When ordered BeSe₀.₅S₀.₅ in I4̄2d, #122 is calculated with r²SCAN, the maximum Pockels coefficient r_max is 0.33 pm/V, the maximum electro-optic figure of merit n³r is 4.05 pm/V and the max. EO figure of merit n³r/ε_r (ε_r parallel to the field) is 0.55 pm/V.